Computed values

1. triclinic Cu4Ga3AlSe8 (P1), (112) face, top layer Cu2GaAlSe4, then Cu2Ga2Se4, from the bulk band edges: r2SCAN ionization energy 5.15 eV